Compound & Symmetry & Case & Functional & Remark & Defect formation energy [eV] \\
\hline
TcF2Cl2 & Cmmm & neutral Cl vacancy, 30-atom cell, from the pure elements & rVV10 & - & 2.89 \\
Fe$_3$B$_7$O$_{13}$Cl & No. 161 & neutral boron-site vacancy (VB) (site 2 of 3), 48 atoms per supercell, pure elements as reference & PBEsol & - & 5.26 \\
Zr$_3$SnTe$_8$ & No. 186 & neutral native tin interstitial ($\mathrm{Sn_{i}}$), 24 atoms per supercell, pure elements as reference & SevenNet-l3i5 (machine-learned potential) & - & -1.01 \\
Sr4Zn3Ge & Pmm2 & neutral Ge vacancy, 32-atom cell, from the pure elements & PBEsol & - & 1.64 \\
K$_4$Ta$_3$BiO$_{12}$ & No. 229 & neutral native oxygen interstitial ($\mathrm{O_{i}}$), 40 atoms per supercell, pure elements as reference & PBEsol & - & 2.14 \\
TiTa$_2$Nb$_6$ & No. 12 & neutral titanium-site vacancy (VTi), 36 atoms per supercell, pure elements as reference & PBEsol & - & 2.97 \\
β-RhBi$_2$ & - & neutral rhodium-site vacancy (VRh) (site 2 of 2), 24-atom cell, Bi-rich growth conditions & MACE-MPA-0 (machine-learned potential) & - & 0.25 \\
Y$_2$AuZn$_3$Ga$_4$ & No. 115 & neutral gallium-site vacancy (VGa) (site 3 of 3), 30 atoms per supercell, pure elements as reference & PBEsol & - & 1.07 \\
NbNiCuAl & No. 216 & neutral aluminum-on-niobium antisite (AlNb), 32 atoms per supercell, pure elements as reference & LDA & doubtful: it includes the strain energy of another functional's geometry & -0.66 \\
Ca$_6$LaTe$_8$ & No. 139 & neutral tellurium-site vacancy (VTe) (5-fold site), 30 atoms per supercell, pure elements as reference & r2SCAN & - & 1.04 \\
BaPt$_2$Zn$_2$ & No. 139 & neutral barium-site vacancy (VBa), 25 atoms per supercell, pure elements as reference & HSE06 & doubtful: it includes the strain energy of another functional's geometry & 3.76 \\
As$_2$SSe$_2$ & No. 166 & neutral arsenic-on-sulfur antisite (AsS), 35 atoms per supercell, pure elements as reference & r2SCAN+D4 & doubtful: it includes the strain energy of another functional's geometry & 0.97 \\
Mg$_2$CdZn$_4$O$_7$ & No. 160 & neutral oxygen-site vacancy (VO) (site 2 of 7), 42 atoms per supercell, pure elements as reference & HSE06 & - & 4.08 \\
ScZr$_2$Zn$_3$ & No. 123 & neutral zinc-site vacancy (VZn) (next to 4 Sc and 4 Zr), 24 atoms per supercell, pure elements as reference & PET-OMat-S (machine-learned potential) & - & 1.68 \\
NbFe2 & Fd-3m & neutral Nb vacancy, 24-atom cell, Fe-rich & PET-OMat-S (machine-learned potential) & - & 1.96 \\
BaVO2H & P4/mmm & neutral O interstitial, 30-atom cell, from the pure elements & r2SCAN & - & -2.86 \\
Mg$_3$MnN$_3$ & No. 143 & neutral magnesium-on-manganese antisite (MgMn), 42 atoms per supercell, pure elements as reference & r2SCAN & doubtful: it includes the strain energy of another functional's geometry & 1.39 \\
YZr$_2$Pt$_9$ & No. 123 & neutral platinum-site vacancy (VPt) (site 3 of 4), 24 atoms per supercell, pure elements as reference & vdW-DF2 & doubtful: it includes the strain energy of another functional's geometry & 0.97 \\
Ca$_3$Lu$_4$O$_9$ & No. 146 & neutral lutetium-site vacancy (VLu) (site 1 of 4), 32 atoms per supercell, pure elements as reference & r2SCAN & - & 12.56 \\
Co$_3$Pd & No. 123 & neutral palladium-site vacancy (VPd), 32-atom cell, Co-rich growth conditions & r2SCAN+rVV10 & doubtful: it includes the strain energy of another functional's geometry & 1.73 \\
Co$_2$Pt$_3$Ni$_4$ & No. 12 & neutral platinum-site vacancy (VPt) (next to 3 Co, 7 Ni and 2 Pt), 36 atoms per supercell, pure elements as reference & PBEsol & - & 2.14 \\
Ta2MoSi2C5 & P3m1 & neutral Si vacancy (site 2 of 2), 40-atom cell, from the pure elements & r2SCAN & - & 4.34 \\
NbRuCoAl & P4mm & neutral Co-on-Ru antisite (next to 4 Al, 1 Co, 4 Nb and 5 Ru), 48-atom cell, from the pure elements & PBEsol & not the ground state & 0.61 \\
Zr3Pt4Sb4 & I-42m & neutral Pt vacancy, 33-atom cell, from the pure elements & PBEsol & - & 2.29 \\
HfPtNiZn & F-43m & neutral Zn-on-Pt antisite, 32-atom cell, from the pure elements & LDA & doubtful: it includes the strain energy of another functional's geometry & 1.54 \\
AuCu$_2$ & No. 194 & neutral copper-site vacancy (VCu) (12-fold site), 36-atom cell, Cu-rich growth conditions & PET-MAD-S 1.6 (machine-learned potential) & - & 0.51 \\
CaPt3B & P-6m2 & neutral Pt vacancy, 30-atom cell, from the pure elements & LDA & doubtful: it includes the strain energy of another functional's geometry & 2.60 \\
Ta$_5$CN$_4$ & No. 187 & neutral carbon-site vacancy (VC), 40 atoms per supercell, pure elements as reference & HSE06 & doubtful: it includes the strain energy of another functional's geometry & 2.02 \\
Ba$_2$Pd$_3$AuSn$_4$ & No. 115 & neutral native palladium interstitial ($\mathrm{Pd_{i}}$), 30 atoms per supercell, pure elements as reference & r2SCAN & - & 0.28 \\
Cd$_4$S$_3$Se & No. 6 & neutral cadmium-site vacancy (VCd) (site 4 of 4), 32 atoms per supercell, pure elements as reference & HSE06 & doubtful: it includes the strain energy of another functional's geometry & 5.18 \\
In$_3$S$_4$ & No. 2 & neutral boron interstitial ($\mathrm{B_{i}}$), 35-atom cell, In-rich growth conditions & r2SCAN & - & 1.50 \\
Ba$_8$Sb$_5$Te & No. 82 & neutral nitrogen interstitial ($\mathrm{N_{i}}$), 28 atoms per supercell, pure elements as reference & r2SCAN & - & 1.27 \\